Computed values

Formula, Space group, Theory, Remark, Mixing energy relative to Zn3S2Se and Zn3S2Te in the R3 structure [meV per atom]
Zn6S4TeSe, R3, PBE+D2, doubtful: it includes the strain energy of another functional's geometry, 1.409